First-principles data

At the RPBE//rev-vdW-DF2 level, Al(N(CH3)2)3 adsorbed on Al-terminated θ-CuAl2(001) precovered with 8.2 Cl per nm² (1.83 nm² cell) (remark: a rough estimate, and no saddle; the path's top lies elsewhere) shows an energy to press the molecule through the layer, relative to the gas of 4.09 eV.
At the r2SCAN+rVV10//rev-vdW-DF2 level, TiI4 adsorbed on Al-terminated Al3Ti(110) precovered with 7.1 CH3 per nm² (1.4 nm² cell) (remark: the layer has a lower arrangement that the search missed; the search may have missed a lower arrangement of the layer; the layer is metastable; a rough estimate, and no saddle; the path's top lies elsewhere) shows an energy to press the molecule through the layer, relative to the gas of 0.96 eV.
At the RPBE//rev-vdW-DF2 level, Al(CH3)3 adsorbed on Al-terminated Al3Ta(110) precovered with 8.6 CH3O per nm² (1.4 nm² cell) (remark: the layer has a lower arrangement that the search missed; a rough estimate, and no saddle; the path's top lies elsewhere) shows an energy to press the molecule through the layer, relative to the gas of 4.29 eV.
At the r2SCAN+rVV10//rev-vdW-DF2 level, Ru(acac)2(CO)2 adsorbed on Ru(0001) precovered with 1.9 acac per nm² (1.59 nm² cell, acac: acetylacetonate) (remark: a rough estimate, and no saddle) shows an energy to press the molecule through the layer, relative to the gas of 0.21 eV.
At the r2SCAN+rVV10//rev-vdW-DF2 level, Al(C2H5)3/NiAl(110) (Al/Ni termination, acac precoverage 2.4 × 10¹⁴ cm⁻²) (1.64 nm² cell, acac: acetylacetonate) (remark: a rough estimate, and no saddle; the path's top lies elsewhere) shows an energy to press the molecule through the layer, relative to the gas of 0.07 eV.
At the optB88-vdW//rev-vdW-DF2 level, Sc(N(CH3)2)3 adsorbed on Al/Sc-terminated Al3Sc(111) precovered with 3.4 CH3CH(CH2)CH3 per nm² (2.03 nm² cell) (remark: a rough estimate, and no saddle; the path's top lies elsewhere) shows an energy to press the molecule through the layer, relative to the gas of 0.48 eV.
According to RPBE//rev-vdW-DF2, SiH3CH3* on Si-terminated NbSi2(10-12) precovered by CH3O* at 7.8 nm⁻² (1.53 nm² cell) (remark: a rough estimate, and no saddle; the path's top lies elsewhere) has an energy to press the molecule through the layer, relative to the gas of 1.50 eV.
According to rev-vdW-DF2, MoOCl4 on CO-precovered Mo(110) (10.7 CO/nm²) (1.12 nm² cell) (remark: a rough estimate, and no saddle; the path's top lies elsewhere) has an energy to press the molecule through the layer, relative to the gas of 0.59 eV.
According to optB88-vdW//rev-vdW-DF2, Al(CH3)3 adsorbed on Al-terminated γ-TiAl(110) precovered with 6.6 I per nm² (1.37 nm² cell) (remark: may include a further rebuilding of the surface; a rough estimate, and no saddle) has an energy to press the molecule through the layer, relative to the gas of 2.00 eV.
According to optB88-vdW//rev-vdW-DF2, SiH4 adsorbed on Si-terminated Mo3Si(110) precovered with 7.4 Br per nm² (1.35 nm² cell) (remark: a rough estimate, and no saddle) has an energy to press the molecule through the layer, relative to the gas of 0.69 eV.
At the r2SCAN+rVV10//rev-vdW-DF2 level, IrH(PF3)4 adsorbed on Si-terminated IrSi(011) (axes b < a < c) precovered with 5.1 Cl per nm² (1.57 nm² cell) (remark: a rough estimate, and no saddle; the path's top lies elsewhere) shows an energy to press the molecule through the layer, relative to the gas of 0.34 eV.